[DFT (r2SCAN)] CaLiBO3 [Pbca]: net moment = 0.00 μB per atom
[r2SCAN+rVV10] GaCdAgTe3 [Cc]: net moment = 0.00 μB per atom
[optB86b-vdW] Hf2CSb [P63/mmc]: net moment = 0.00 μB per atom
[DFT (r2SCAN)] NiRhAs [P4/nmm]: net moment = 0.00 μB per atom
[DFT (r2SCAN)] AlFe4Mg [F-43m]: net moment = 1.61 μB per atom
[r2SCAN+U] MoV3O6 [R3]: net moment = 0.00 μB per atom
[DFT (r2SCAN)] GaSr2SbO6 [I4/m]: net moment = 0.00 μB per atom
[DFT (r2SCAN)] CsAsF6 [R-3]: net moment = 0.00 μB per atom
[DFT (r2SCAN)] Bi2LaO4Br [P4/mmm]: net moment = 0.00 μB per atom
[DFT (r2SCAN)] wurtzite LiBr [P6_3mc]: net moment = 0.00 μB per atom
[HSE06+D3] ZrPbS3 [Pnma]: net moment = 0.00 μB per atom
[DFT (r2SCAN)] Be2Ge2As3P [C2]: net moment = 0.00 μB per atom
[DFT (r2SCAN)] CoFe4V [P3m1]: net moment = 1.67 μB per atom
[DFT (r2SCAN)] Cu2PbSe2S [Cmc2_1]: net moment = 0.00 μB per atom
[DFT (r2SCAN)] AlCdAsSe [Pmn2_1]: net moment = 0.00 μB per atom
[DFT (r2SCAN)] SnCoSc [Pnma]: net moment = 0.00 μB per atom
[DFT (r2SCAN)] In2Cu2Sr [C2/m]: net moment = 0.00 μB per atom
[DFT (r2SCAN)] Zr3Sc4O12 [P-1]: net moment = 0.00 μB per atom
[DFT (r2SCAN)] VNa4O4 [P-1]: net moment = 0.00 μB per atom
[r2SCAN+rVV10] Pt5InP [P4/mmm]: net moment = 0.00 μB per atom
[DFT (r2SCAN)] β-Mg2P2O7 [C2/m]: net moment = 0.00 μB per atom
[DFT (r2SCAN)] NiMn3P2 [Pmc2_1]: net moment = 0.83 μB per atom
[DFT (r2SCAN)] Ba2Pd3Si5 [Ibam]: net moment = 0.00 μB per atom
[DFT (r2SCAN)] chalcopyrite MgSiP2: net moment = 0.00 μB per atom